Computed values

## carbon–phosphorus neutral-atom pair in isolation, positive sign corresponds to δ+ on P, lowest electronic state obtained
scalar-relativistic r2SCAN results
dipole moment at a separation of 0.07 Å: 3.80 D
dipole moment at a separation of 0.1 Å: 4.28 D
dipole moment at a separation of 0.125 Å: 4.31 D
dipole moment at a separation of 0.15 Å: 4.39 D
dipole moment at a separation of 0.2 Å: -3.02 D
dipole moment at a separation of 0.25 Å: -2.61 D

## lithium–magnesium neutral-atom pair in isolation, positive sign corresponds to δ+ on Mg, lowest electronic state obtained
scalar-relativistic r2SCAN results
dipole moment at a separation of 0.25 Å: -0.41 D
dipole moment at a separation of 0.3 Å: -0.27 D
dipole moment at a separation of 0.35 Å: 0.05 D
dipole moment at a separation of 0.4 Å: -0.98 D
dipole moment at a separation of 0.45 Å: -0.26 D
dipole moment at a separation of 0.5 Å: 0.18 D

## gaseous WF, name: tungsten monofluoride
ωB97M-V without VV10//ωB97X-D3(BJ) results
dipole moment: 2.58 D

## gaseous HfF4(NH2Me)
PBE0-D3(BJ) results
dipole moment: 5.68 D
energy of the highest occupied molecular orbital: -9.52 eV
computed ΔE_HOMO-LUMO: 8.76 eV
vibrational zero-point energy: 198.6 kJ/mol
standard entropy S° at 298 K: 425 J/(mol K)
calculated harmonic wavenumber of the strongest IR absorption band: 619 cm⁻¹

## gaseous SiHCl2SiClF2
ωB97X-D3(BJ) results
dipole moment: 1.01 D

## gaseous Ga2(mmp)2Cl4, from the crystal with space group P21/c, 2 formula units per primitive cell
rev-vdW-DF2 results
dipole moment: 0.00 D
lowest harmonic wavenumber: 25 cm⁻¹
Ga-Cl bond length (avg.): 2.175 Å
Ga-O bond length (avg.): 2.056 Å

## gaseous ScCp2(SMe)
PBE0-D3(BJ) results
dipole moment: 2.55 D
energy of the highest occupied molecular orbital: -6.15 eV
computed ΔE_HOMO-LUMO: 4.65 eV
vibrational zero-point energy: 546.2 kJ/mol
standard entropy S° at 298 K: 483 J/(mol K)
calculated harmonic wavenumber of the strongest IR absorption band: 808 cm⁻¹

## calcium–lead neutral-atom pair in isolation, positive sign corresponds to δ+ on Pb, lowest electronic state obtained
scalar-relativistic r2SCAN results
dipole moment at a separation of 0.3 Å: 2.99 D
dipole moment at a separation of 0.35 Å: 3.22 D
dipole moment at a separation of 0.4 Å: 0.02 D
dipole moment at a separation of 0.45 Å: -1.93 D
dipole moment at a separation of 0.5 Å: -2.40 D
dipole moment at a separation of 0.6 Å: -4.42 D

## gaseous Si(iPr)Cl3, name: trichloro(isopropyl)silane
ωB97M-V without VV10//ωB97X-D3(BJ) results
dipole moment: 2.15 D

## technetium–iodine neutral-atom pair in isolation, positive sign corresponds to δ+ on I, lowest electronic state obtained
scalar-relativistic r2SCAN results
dipole moment at a separation of 1.4 Å: 0.46 D
dipole moment at a separation of 1.5 Å: -0.32 D
dipole moment at a separation of 1.6 Å: -0.55 D
dipole moment at a separation of 1.8 Å: -1.58 D
dipole moment at a separation of 2 Å: -1.97 D
dipole moment at a separation of 2.2 Å: -2.53 D

## gaseous Si2I6, from the crystal with space group R-3, 1 formula unit per primitive cell
rev-vdW-DF2 results
dipole moment: 0.00 D
lowest harmonic wavenumber: 16 cm⁻¹
Si-I bond length (avg.): 2.456 Å
mean Si-Si bond length: 2.355 Å

## gaseous TaF4(SMe)
PBE0-D3(BJ) results
dipole moment: 2.28 D
energy of the highest occupied molecular orbital: -8.06 eV
computed ΔE_HOMO-LUMO: 5.41 eV
vibrational zero-point energy: 126.6 kJ/mol
standard entropy S° at 298 K: 420 J/(mol K)
calculated harmonic wavenumber of the strongest IR absorption band: 696 cm⁻¹

## an isolated pair of neutral Xe and Os atoms, lowest electronic state found, positive if the Os end is positive
scalar-relativistic r2SCAN results
dipole moment at a separation of 0.9 Å: -4.80 D
dipole moment at a separation of 1 Å: -3.44 D
dipole moment at a separation of 1.1 Å: -1.96 D
dipole moment at a separation of 1.2 Å: -1.56 D
dipole moment at a separation of 1.3 Å: -0.67 D
dipole moment at a separation of 1.4 Å: -0.39 D

## an isolated pair of neutral Sc and Pd atoms, lowest electronic state found, positive if the Pd end is positive
scalar-relativistic r2SCAN results
dipole moment at a separation of 0.25 Å: 0.98 D
dipole moment at a separation of 0.3 Å: -0.16 D
dipole moment at a separation of 0.35 Å: -1.46 D
dipole moment at a separation of 0.4 Å: -3.60 D
dipole moment at a separation of 0.45 Å: -4.83 D
dipole moment at a separation of 0.5 Å: -3.45 D

## arsenic–silver neutral-atom pair in isolation, positive sign corresponds to δ+ on Ag, lowest electronic state obtained
scalar-relativistic r2SCAN results
dipole moment at a separation of 0.8 Å: -1.19 D
dipole moment at a separation of 0.9 Å: 0.50 D
dipole moment at a separation of 1 Å: -0.65 D
dipole moment at a separation of 1.1 Å: -0.05 D
dipole moment at a separation of 1.2 Å: -0.54 D
dipole moment at a separation of 1.3 Å: 0.04 D

## gaseous ZrCl(OH)3
PBE0-D3(BJ) results
dipole moment: 3.71 D
energy of the highest occupied molecular orbital: -8.63 eV
computed ΔE_HOMO-LUMO: 8.05 eV
vibrational zero-point energy: 99.6 kJ/mol
standard entropy S° at 298 K: 399 J/(mol K)
calculated harmonic wavenumber of the strongest IR absorption band: 4005 cm⁻¹